Within hybrid DFT (HSE06), the (Sn(Si) + F(O)) complex in alpha-quartz silica [P3₂21, #154] (charge 0, spin 1/2, about C1 symmetry, nucleus: O with 2 Si at 1.62 to 1.63 Å, 2.75 Å from the atom with the most spin) is found to have a net p spin on the atom (in its PAW sphere) of 0.044 electrons.